## MnFe₂Pd₄Ni₅ (#99)
PET-OMat-S (machine-learned potential) results
elastic constant C44: 111.0 GPa
Poisson's ratio (Hill average): 0.234
longitudinal speed of sound in a polycrystal: 4.898 km/s
transverse speed of sound in a polycrystal: 2.887 km/s
elastic Debye temperature: 407.3 K

## ordered HfS₀.₅Se₁.₅ (#156)
PBE+D3(BJ) results
energy of formation: -1.4 eV per atom

## ZrTa₄C₅ (#12), under biaxial strain of +2.4% in the (001) plane
GGA-PBE results
calculated band gap: 0.0 eV

## Na6ZnTl2 (C2/m)
PET-MAD-S 1.6 (machine-learned potential) results
remark: doubtful
lowest optical phonon at the zone centre (negative if imaginary): 28.11 cm⁻¹